DFT results

Q: What does RPA@r2SCAN give for MgZnHf2N4 [C2]?
A: The excess enthalpy over a mechanical mixture of I-42d ZnHfN₂ and I-42d MgHfN₂ is -1.387 meV per atom.